Crystal	Symmetry	Theory	Result
orthorhombic Ba3GeTe4	Pmn21	r2SCAN+rVV10	m_h* along a 0.62 m_e; effective hole mass along the crystallographic c axis 1.5 m_e; hole effective mass along b 2.5 m_e
tetragonal MgTi2FeIr2Al2	P-4m2	r²SCAN	electronic density of states N(E_F) with SO coupling 0.49 per eV per atom; binding energy per atom relative to free atoms (SOC included) 5.15 eV/atom